Computed values

[transition-state theory on ωB97M-V//r2SCAN+rVV10] a-SiO2 slab with 4.1 surface OH per nm², reaction Ru(tmm)(CO)3 → Ru(tmm)(CO)2* + CO (Ru(tmm)(CO)3 = tricarbonyl(trimethylenemethane)ruthenium) at a full inhibitor layer of butyl(dimethylamino)dimethylsilane (bound by SiMe2(nBu)(NMe2) + H* → SiC6H15* + C2H7N; 2.1 per nm²), less one molecule per cell,, A = 1.45 nm², P = 10 Pa (remark: not checked against measurements; one patch of a glass that a learned potential made; the slab has a lower form; with estimated vibrations): log10 of the net turnover frequency in s⁻¹ at 150 °C, neglecting competing reactions = -14.7, log10 of the net turnover frequency in s⁻¹ at 250 °C, neglecting competing reactions = -12.2, log10 of the net turnover frequency in s⁻¹ at 350 °C, neglecting competing reactions = -10.5
[transition-state theory on r2SCAN+rVV10] bare Cu(111), reaction [C5H7O2]* + Hf(NMe2)4 → NMe2* + [C5H7O2]Hf(NMe2)3* (Hf(NMe2)4 = tetrakis(dimethylamido)hafnium) at a full inhibitor layer of acetylacetone (enol) (bound by Hacac → C5H7O2* + ½ H2; 2.7 per nm²), 1.48 nm² cell, gas at 10 Pa (remark: not checked against measurements; a product has no bond to the surface, and might desorb; an unconfirmed saddle; includes a rearrangement of the surface; the product can fall back, so it assumes a further step that takes 1 s; with estimated vibrations): log10 of the net turnover frequency in s⁻¹ at 150 °C, neglecting competing reactions = -0.8, log10 of the net turnover frequency in s⁻¹ at 250 °C, neglecting competing reactions = -2.8, log10 of the net turnover frequency in s⁻¹ at 350 °C, neglecting competing reactions = -5.3
[transition-state theory on optB88-vdW//r2SCAN+rVV10] bare TiN(100), reaction Ru(tmm)(CO)3 → Ru(tmm)(CO)2* + CO* (Ru(tmm)(CO)3 = tricarbonyl(trimethylenemethane)ruthenium) at a full inhibitor layer of butylphosphonic acid (bound by BuPO3H2 → PC4H10O3* + ½ H2; 5.6 per nm²), less one molecule per cell,, 1.78 nm² cell, gas at 10 Pa (remark: not checked against measurements; from a constrained structure, not a true saddle; the final products' energy is unknown; with estimated vibrations): log10 of the net turnover frequency in s⁻¹ at 150 °C, neglecting competing reactions = -42.1, log10 of the net turnover frequency in s⁻¹ at 250 °C, neglecting competing reactions = -34.5, log10 of the net turnover frequency in s⁻¹ at 350 °C, neglecting competing reactions = -29.3
[transition-state theory on HSE06-D3(BJ)//r2SCAN+rVV10] a-Al2O3 slab with 7.2 surface OH per nm², reaction SiMe2(tBu)(NMe2) → SiMe2(tBu)* + NMe2* (SiMe2(tBu)(NMe2) = (tert-butyl)(dimethylamino)dimethylsilane), A = 1.11 nm², P = 10 Pa (remark: r2SCAN+rVV10 missed its lab check on sticking probabilities; a lower path may exist; one patch of a glass that a learned potential made; other bonds change too; the slab has a lower form; with estimated vibrations): log10 of the net turnover frequency in s⁻¹ at 150 °C, neglecting competing reactions = -18.9, log10 of the net turnover frequency in s⁻¹ at 250 °C, neglecting competing reactions = -16.1, log10 of the net turnover frequency in s⁻¹ at 350 °C, neglecting competing reactions = -14.1, log10 of the net turnover frequency in s⁻¹ at 450 °C, neglecting competing reactions = -12.7
[transition-state theory on optB88-vdW//r2SCAN+rVV10] amorphous HfO2 with 6.7 OH per nm², reaction O-H* + MoCl5 → O-MoCl4* + HCl at a full inhibitor layer of acetylacetone (enol) (bound by Hacac + OH* → C5H7O2* + H2O; 3.3 per nm²), less one molecule per cell,, 1.19 nm² cell, gas at 10 Pa (remark: not checked against measurements; one patch of a glass that a learned potential made; with estimated vibrations): log10 of the net turnover frequency in s⁻¹ at 250 °C, neglecting competing reactions = 2.1, log10 of the net turnover frequency in s⁻¹ at 400 °C, neglecting competing reactions = 1.5, log10 of the net turnover frequency in s⁻¹ at 550 °C, neglecting competing reactions = 1.1
[transition-state theory on rev-vdW-DF2//r2SCAN+rVV10] bare ruthenium(0001), reaction HfI4 → HfI3* + I* at a full inhibitor layer of ethanol (bound by EtOH → C2H5O* + ½ H2; 5.7 per nm²), less one molecule per cell,, A = 1.57 nm², P = 10 Pa (remark: not checked against measurements; from a constrained structure, not a true saddle; the inhibitors move aside, over an unknown barrier; the rate leaves out the wait in a deeper state, so may be far too fast; the top may be a constrained point on the way into the layer; with estimated vibrations): log10 of the net turnover frequency in s⁻¹ at 150 °C, neglecting competing reactions = 1.0, log10 of the net turnover frequency in s⁻¹ at 250 °C, neglecting competing reactions = 0.4, log10 of the net turnover frequency in s⁻¹ at 350 °C, neglecting competing reactions = 0.0
[transition-state theory on rev-vdW-DF2//r2SCAN+rVV10] bare tungsten(110), reaction C4H11OSi* + H2O → SiMe3(OMe) + OH* at a full inhibitor layer of methoxytrimethylsilane (bound by SiMe3(OMe) → SiC4H11O* + ½ H2; 2.7 per nm²), A = 1.48 nm², P = 10 Pa (remark: r2SCAN+rVV10 missed its lab check on layers' densities and losses; some of the layer's molecules broke further as it was packed; the loss may only thin the layer): log10 of the net turnover frequency in s⁻¹ at 150 °C, neglecting competing reactions = -2.8, log10 of the net turnover frequency in s⁻¹ at 250 °C, neglecting competing reactions = -2.4, log10 of the net turnover frequency in s⁻¹ at 350 °C, neglecting competing reactions = -2.1, log10 of the net turnover frequency in s⁻¹ at 450 °C, neglecting competing reactions = -1.8
[transition-state theory on optB88-vdW//r2SCAN+rVV10] bare molybdenum(110), reaction ZnEt2 → ZnEt* + Et* (ZnEt2 = diethylzinc) at a full inhibitor layer of aniline (bound by aniline → C6H6N* + ½ H2; 2.6 per nm²), less one molecule per cell,, A = 1.54 nm², P = 10 Pa (remark: not checked against measurements; from a constrained structure, not a true saddle; with estimated vibrations): log10 of the net turnover frequency in s⁻¹ at 150 °C, neglecting competing reactions = 4.3, log10 of the net turnover frequency in s⁻¹ at 250 °C, neglecting competing reactions = 3.8, log10 of the net turnover frequency in s⁻¹ at 350 °C, neglecting competing reactions = 2.9
[transition-state theory on r2SCAN+rVV10] bare platinum(111), reaction Hf(NEtMe)4 → C12H31HfN4* + H* (by C-H scission; Hf(NEtMe)4 = tetrakis(ethylmethylamido)hafnium), A = 1.07 nm², P = 10 Pa (remark: this method missed its lab check on sticking probabilities; assumes that the H is carried off; crowded by its periodic images; its electronic state is in doubt; with estimated vibrations): log10 of the net turnover frequency in s⁻¹ at 150 °C, neglecting competing reactions = 4.1, log10 of the net turnover frequency in s⁻¹ at 250 °C, neglecting competing reactions = 4.1, log10 of the net turnover frequency in s⁻¹ at 350 °C, neglecting competing reactions = 4.0, log10 of the net turnover frequency in s⁻¹ at 450 °C, neglecting competing reactions = 4.0
[transition-state theory on HSE06-D3(BJ)//r2SCAN+rVV10] amorphous Si3N4 with 4.3 NH2 and 4.3 NH per nm², reaction Zr(NMe2)4 → ZrC8H24N4* (in which the surface's N-Si bond parts; Zr(NMe2)4 = tetrakis(dimethylamido)zirconium), 1.16 nm² cell, gas at 10 Pa (remark: r2SCAN+rVV10 missed its lab check on sticking probabilities; its edge-sharing tetrahedra may be unusually reactive; one patch of a glass that a learned potential made; other bonds change too; the slab has a lower form; with estimated vibrations): log10 of the net turnover frequency in s⁻¹ at 150 °C, neglecting competing reactions = -7.1, log10 of the net turnover frequency in s⁻¹ at 250 °C, neglecting competing reactions = -7.0, log10 of the net turnover frequency in s⁻¹ at 350 °C, neglecting competing reactions = -6.9, log10 of the net turnover frequency in s⁻¹ at 450 °C, neglecting competing reactions = -6.8